compound & case & functional & remark & result \\
\hline
Si-I & complex formed by Sn on a lattice site and interstitial C (Sn$_{Si}$–C$_{i}$), charge 0, atom: Si with 1 C at 1.79 Å, 3 Si at 2.32 to 2.64 Å and 1 Sn at 2.67 Å, 1.8 Å from the defect & HSE06 ΔSCF on r2SCAN geometries & such values missed their lab check; one k-point can split like atoms by about 0.3 eV; the frozen core may make Si's shifts 10 to 20% too large & ΔBE(Si 2p) vs. defect-free bulk 0.21 eV \\
amorphous In-Ga-Zn-O (In:Ga:Zn = 1:1:4) & Zn atom (bonded to 4 O; 2.79 Å from the defect) at interstitial H (charge -1; as H on metal; nearest metals Zn at 1.6 Å, Zn at 1.9 Å, Zn at 2.6 Å, Zn at 2.8 Å and Zn at 2.9 Å) & r²SCAN & not checked against measurements; a learned potential made the glass; usually not the lowest form at this charge; includes a lasting rearrangement of the glass; without the cell's charged background, about 0.2 eV higher per unit of positive charge; with the core hole its sign may differ & initial-state ΔBE(Zn 1s) vs. the Zn mean in the defect-free film 0.17 eV; initial-state contribution to the Zn 1s binding energy shift, referenced to the same atom with no defect present -0.01 eV \\
pristine copper (111) substrate & surface Cu atom (bonded to 9 Cu, and to Si of the adsorbate; 0.1 Å above the adsorbate-free surface's top heavy atom) beside reacted Si2Cl6 (split into Cl5Si2 (on Cu) and Cl (on Cu)), θ = 1.14 nm⁻² & r2SCAN on r2SCAN+rVV10 geometries & other products may be lower & ground-state QTAIM charge of Cu 0.07 e; Bader atomic charge q(Cu) in the core-hole final state, hole charge counted 0.57 e \\
pristine cobalt (0001) substrate & S atom (bonded to H and C, and to 2 Co of the surface) of intact adsorbed EtSH, θ = 1.19 nm⁻² & r2SCAN+rVV10 & at best metastable, as a reacted form is lower & r(S-H) 1.36 Å; r(S-C) 1.84 Å; minimum S–Co bond distance to the substrate 2.19 Å; d$_{max}$(S–Co_surf) 2.20 Å; vertical distance above the highest heavy atom of the adsorbate-free surface 1.9 Å \\
amorphous organosilicate dielectric (SiCOH) averaging 0.67 methyl groups per silicon atom (simulated as Si$_{27}$C$_{18}$O$_{45}$H$_{54}$) & reaction Si-O + H2 → Si-H + H-O of one molecule with one Si-O bond, one site picked for a low-lying TS, d(Si–O) = 1.63 Å, ∠Si–O–Si = 134°, attacked Si bound to 3 O + 1 C, leaving O to 2 Si & rev-vdW-DF2 on r2SCAN+rVV10 geometries & the same calculation in r2SCAN+rVV10 missed its lab check on reaction energies; the glass is a bond-switching model & E(product) − E(empty glass) − E(free molecule) 1.21 eV \\
reaction MoO2I2(g) + CH3OH(g) → Mo(s) + HCHO(g) + O2(g) + 2 HI(g) & - & ωB97M(2) with measured sublimation enthalpies & the same calculation in ωB97M-V missed its lab check & heat of reaction at 298 K (ΔH) 5.90 eV \\
reaction of GeCl$_{4}$ with HI to form GeCl$_{3}$I and HCl in the gas phase & - & r2SCAN-D4//ωB97X-D3(BJ) & the same calculation in ωB97M-V missed its lab check on activation energies & enthalpy of the singlet transition state relative to the separated reactants at 298 K 115.4 kJ/mol \\
reaction Ni(iPr-dad)2(g) + SiCl4(g) + 2 H2(g) → NiSi(s) + 2 CH3C(CH2)NH2(g) + 2 CH2CNH(g) + 3 C2H4(g) + 4 HCl(g) & iPr-dad: 1,4-diisopropyl-1,4-diazabutadiene & ωB97M-V with measured sublimation enthalpies and rev-vdW-DF2's formation energy of the solid & this method missed its lab check & heat of reaction at 298 K (ΔH) 7.27 eV \\
amorphous In-Ga-Zn-O (In:Ga:Zn = 2:3:1) & O atom (bonded to 3 Ga; 3.93 Å from the defect) at interstitial H (charge -1; as a hydroxyl; nearest metals Zn at 2.5 Å, Ga at 2.5 Å, Ga at 2.6 Å, Ga at 2.8 Å and Ga at 3.2 Å) & r²SCAN & not checked against measurements; a learned potential made the glass; metals trap two of the electrons, and in HSE06 such forms are almost never as stable as charge +1; without the cell's charged background, about 0.2 eV higher per unit of positive charge; with the core hole its sign may differ & initial-state ΔBE(O 1s) vs. the O mean in the defect-free film 0.44 eV; initial-state contribution to the O 1s binding energy shift, referenced to the same atom with no defect present -0.21 eV \\
gaseous SnMe3(GeH3) & name: (germyl)trimethyltin & ωB97M-V//ωB97X-D3(BJ) & the ion is at best metastable & tin 5p content of the orbital containing the added electron in the relaxed negative ion 28 %; tin 5s content of the orbital containing the added electron in the relaxed negative ion 16 %; germanium 4p content of the orbital containing the added electron in the relaxed negative ion 16 %; hydrogen 1s content of the orbital containing the added electron in the relaxed negative ion 11 %; carbon 2p content of the orbital containing the added electron in the relaxed negative ion 10 %; germanium 4s content of the orbital containing the added electron in the relaxed negative ion 10 % \\
O-terminated TiN(111) with 1 ML O on the sites of the next N layer and H on 1/3 of the O atoms & reaction O-H* + Ta(NMe2)5 → O-Ta(NMe2)4* + HNMe2 (Ta(NMe2)5 = pentakis(dimethylamido)tantalum), slab cell with a surface area of 0.93 nm² & RPBE//r2SCAN+rVV10 & not checked against measurements; crowded by its periodic images & E(separated products) − E(separated reactants) 0.99 eV \\
PbTiO$_{3}$ (perovskite) & P4mm phase, (001) film, biaxial strain of -3%, a ≤ b in pseudocubic notation & PBEsol & the same calculation in r2SCAN+rVV10 missed its lab check; functionals give different forms of the perovskite cell; the cell is polar, so this may be a frozen ferroelectric's response; r2SCAN+rVV10 missed a lab check of how strain shifts anatase's soft mode & soft-mode frequency ω$_{s}$ in the a direction 92 cm-1; wavenumber of the soft transverse optical phonon polarised along b 92 cm-1; frequency of the soft mode polarized along c 152 cm-1; soft-mode share of the a-axis lattice permittivity 0.54; ratio of the soft-mode dielectric strength to the ionic permittivity along b 0.54; soft-mode share of the c-axis lattice permittivity 0.59 \\